InSnBi in F-43m; LDA (remark: doubtful); average DOS within approximately ±0.4 eV of the Fermi level 0.446 states/eV per atom
Cs<sub>4</sub>BeAs<sub>2</sub> in R-3m; PBEsol; enthalpy of formation -0.4 eV per atom
Ba<sub>2</sub>PtO<sub>4</sub> in Cmmm; GW (G₀W₀@HSE06); calculated E<sub>g</sub>^dir 3.034 eV
cubic ReO<sub>3</sub>; PET-OMAD-S (machine-learned potential); min. optical phonon freq. at Γ (imag. as negative) 356.8 cm⁻¹
Ga<sub>2</sub>NSb in Pmc2<sub>1</sub>; HISS; average DOS within approximately ±0.2 eV of the Fermi level 0.100 states/eV per atom
SnHgS<sub>2</sub> in P3m1; LDA (remark: doubtful: it relaxed to a cell whose proportions differ from the given one's by over 8%); calculated bandgap 0.0 eV
Sr<sub>2</sub>ZnO<sub>2</sub>Br<sub>2</sub> in C2/m, ε<sub>biax</sub> = +1% in the (100) plane; r²SCAN; strain-induced change in total energy 0.875 meV atom⁻¹; average in-plane normal stress (+ tensile, − compressive) 0.626 GPa
AgF<sub>2</sub> in P2<sub>1</sub>/c, under biaxial strain of +1% in the (001) plane, other dimensions fixed; r²SCAN; min. optical phonon freq. at Γ (imag. as negative) 49.26 cm⁻¹
PbCd<sub>4</sub>Te<sub>2</sub>Se<sub>3</sub> in Cm; SCAN (remark: doubtful: it includes the strain energy of another functional's geometry); enthalpy of mixing ΔH<sub>mix</sub> from the Imm2 end members PbCd<sub>4</sub>Te<sub>5</sub> and PbCd<sub>4</sub>Se<sub>5</sub> -0.841 meV atom⁻¹
HfNbSnS6 in R3; HSE06+D3(BJ); V/N 21 Å³ per atom
Ni<sub>5</sub>AuSn<sub>6</sub> in R-3, 4 GPa; PBEsol; average DOS within approximately ±0.4 eV of the Fermi level 0.458 states/eV per atom
ZnCo2Ga in Fm-3m; HSE06; calculated bandgap 0.0 eV